Simulation summary

DFT-PBE gives TmCrO₄ (space group I4₁/amd) a heat of formation of -2.7 eV per atom. r2SCAN+rVV10 gives Ag₅Fe₃Al₂S₁₀ (space group Pm) a heat of formation of -0.6 eV per atom. r2SCANh predicts that Ra₂GaNbO₆ (space group Fm-3m) has a heat of formation of -2.8 eV per atom. r2SCAN+rVV10 gives Cu₃S₈ (space group R-3) a heat of formation of -0.1 eV per atom. DFT-PBE gives YO(OH) (space group Pmn2₁) a heat of formation of -2.6 eV per atom. r2SCANh gives FrSrSb (space group P4/nmm) a heat of formation of -1.0 eV per atom. DFT-r2SCAN gives KAgSe (space group P4/nmm) a heat of formation of -0.8 eV per atom. r2SCAN+U gives Cs3CoFeO5 (space group Cmcm) a heat of formation of -1.5 eV per atom. r2SCAN+D4 predicts that BF₃ (space group R-3c) has a heat of formation of -3.0 eV per atom. DFT-r2SCAN predicts that BaZnP₂O₇ (space group C2) has a heat of formation of -2.6 eV per atom. DFT-PBE predicts that TiHgB (space group Cmcm) has a heat of formation of -0.5 eV per atom. DFT-r2SCAN gives ordered In₀.₅Al₀.₅Sb (space group R3m) a heat of formation of -0.2 eV per atom. DFT-PBE gives ZrBeB₆ (space group Fm-3m) a heat of formation of 2.0 eV per atom. DFT-PBE predicts that ordered Na₀.₂₅Li₀.₇₅Si (space group Cc) has a heat of formation of -0.1 eV per atom. DFT-r2SCAN gives LiMgB (space group P6₃/mmc) a heat of formation of -0.1 eV per atom. DFT-HSE06 predicts that Gd₃GaO₆ (space group Cmc2₁) has a heat of formation of -3.2 eV per atom. r2SCAN+rVV10 predicts that Mg₂ZrI₆ (space group P2₁/m) has a heat of formation of -1.1 eV per atom. DFT-r2SCAN gives RbTiTaO₅ (space group P2₁/m) a heat of formation of -3.0 eV per atom. DFT-PBE gives Ta₃C₂ (space group C2/m) a heat of formation of -0.6 eV per atom. r2SCAN+rVV10 predicts that NaRhS₂ (space group P-3m1) has a heat of formation of -1.0 eV per atom. r2SCAN+rVV10 gives BaMoO₃(SeO₃) (space group P2₁/c) a heat of formation of -2.1 eV per atom. DFT-r2SCAN gives Ti₂AgAl (space group P4/mmm) a heat of formation of -0.2 eV per atom. DFT-PBE predicts that Rb2Sn2O3 (space group C2/m) has a heat of formation of -1.4 eV per atom. r2SCAN+rVV10 predicts that LuMg₂AlTe₅ (space group R-3m) has a heat of formation of -1.0 eV per atom.